First-principles data

LaIrCN in P4/nmm by r²SCAN → electrons per atom (filled shells, C 2p) 2.8, band centre from the Fermi level (filled shells, C 2p) -6.69 eV, electrons per atom (filled shells, N 2p) 3.8, band centre from the Fermi level (filled shells, N 2p) -4.97 eV
SrPtAl₂ in Cmcm by r²SCAN → field gradient Vzz (Sr) -8.03 ×10²¹ V/m², field gradient's asymmetry (Sr) 0.78, quadrupole coupling size (Sr) 59.3 MHz, highest NQR line (Sr) 9.37 MHz, field gradient Vzz (Al) 3.24 ×10²¹ V/m², field gradient's asymmetry (Al) 0.02
NiGe in C2/m by r²SCAN → electrons per atom (filled shells, Ni 3d) 8.9, band centre from the Fermi level (filled shells, Ni 3d) -2.46 eV, electrons per atom (filled shells, Ge 4s) 1.5, band centre from the Fermi level (filled shells, Ge 4s) -9.35 eV, electrons per atom (filled shells, Ge 4p) 2.8, band centre from the Fermi level (filled shells, Ge 4p) -4.39 eV
Tl₄Se₂S in Cmcm by r2SCAN+rVV10 → plasma frequency 0.60 eV, rms Fermi velocity 3.39 ×10⁵ m/s, resistivity times mean free path 487 ×10⁻¹⁶ Ω m², lowest plasma frequency 0.47 eV, highest plasma frequency 0.70 eV, resistivity times mean free path along best axis 381 ×10⁻¹⁶ Ω m²
Fe₂Pd₅Pt₅ in C2/m by r²SCAN → elastic constant (C44) 105 GPa, elastic constant (C55) 103 GPa, elastic constant (C66) 109 GPa, elastic constant (C15) -1.7 GPa, elastic constant (C25) 2.3 GPa, elastic constant (C35) -0.4 GPa
V₄GaC₃ in P6₃/mmc by r²SCAN → elastic constant (C11) 484 GPa, elastic constant (C12) 118 GPa, elastic constant (C13) 130 GPa, elastic constant (C33) 414 GPa, elastic constant (C44) 179 GPa
Rh₆PdPt₅ in Immm by r²SCAN → formation energy 0.0 eV/atom
LaAgBiO in P4/nmm by r²SCAN → interband ε2 (0.5 eV) 6.3, interband ε2 (0.75 eV) 4.8, interband ε2 (1 eV) 6.3, interband ε2 (1.25 eV) 2.5, interband ε2 (1.5 eV) 2.0, interband ε2 (2 eV) 1.4
Ga₂TaNb₂S₆ in R32 by r2SCAN+rVV10 → bulk modulus 39 GPa
Sr₂VWO₆ in Fm3̄m by r2SCAN+U → magnetic moment 0.0 μB/atom
NiCr₃(PO₄)₆ in P1 by HSE → computed band gap 0.6 eV
SrMgPdGe2 in I-4m2 by r²SCAN → reflectance (450 nm) 45 %, reflectance (550 nm) 42 %, reflectance (633 nm) 39 %, reflectance (650 nm) 39 %